DFT results

With DFT-r2SCAN, we obtain for an In atom (bonded to 5 O; 3.98 Å from the defect) at interstitial H (charge -1; as a hydroxyl; nearest metals Zn at 2.4 Å, Ga at 2.4 Å, Zn at 2.5 Å, In at 2.7 Å and In at 2.8 Å) in amorphous InGaZnO4 (remark: such values missed their lab check, which had only other elements; a learned potential made the glass; metals trap two of the electrons, and in HSE06 such forms are almost never as stable as charge +1) a ¹¹⁵In nuclear quadrupole coupling constant (C_Q) of 235 MHz and a quadrupolar asymmetry of 0.66.